Computed values

Compound; Symmetry; Case; Functional; Remark; Result
ordered In0.5Ga0.5P; Pm, #6; P-site Sn (Sn_P) (site 4 of 6), 1 in 12; LDA; doubtful: it includes the strain energy of another functional's geometry; ΔE_sub 1.8 eV
HfTiO4; C2/m; -; r2SCAN+rVV10; -; volume per atom 13 Å3/atom
InAlPAs; R3m; (11-20) surface, 12.4 Å film; PBE+D3(BJ); -; ionization potential 5.1 eV
ordered Na0.5Li0.5NbO3; R3, #146; neutral Na antisite on the Li site (Na_Li), 40-atom cell; PBE; -; "theoretical largest gap near EF 3.073 eV; theoretical HOMO-LUMO gap 3.073 eV"
LaYPd5Zn5; P3m1; -; PBEsol; -; near-Fermi-level density of states (DOS, window half-width ≈ 0.4 eV) 0.421 states/eV per atom
ordered Ga0.75Al0.25As; P3m1, #156; Al-site Si (Si_Al), 1 in 4; RPBE; doubtful: it includes the strain energy of another functional's geometry; ΔE_sub 1.7 eV
Na6SbBi; P-6m2; (11-20) surface, 10.7 Å film; PBEsol; -; EA 3.2 eV
CuPt-type Ga0.5In0.5As (11-20) surface; -; 6.2 Å film; optB88-vdW; -; EA 4.7 eV